First-principles data

compound; system; method; remark; result
bare TiN(100); reaction benzaldehyde → C7H5O* + H* (by C-H scission, with the H going to the surface's N), 1.16 nm² cell; optB88-vdW//r2SCAN+rVV10; r2SCAN+rVV10 missed its lab check on barriers; "activation barrier (from the adsorbed state) 2.04 eV; transition-state energy (relative to the separated reactants) -0.01 eV"
organosilicate glass (SiCOH) with one methyl group to three Si (modelled as Si30C10O55H30); reaction Si-CH3 + HF → Si-F + CH4 of one molecule with one Si-CH3 bond, at the bond with the lowest transition state found; r2SCAN+rVV10; "barely checked against measurements; the glass is a bond-switching model; probably about 0.2 eV too low, to judge by coupled cluster on molecules"; activation barrier (from the molecule's lowest state beside the bond) 1.64 eV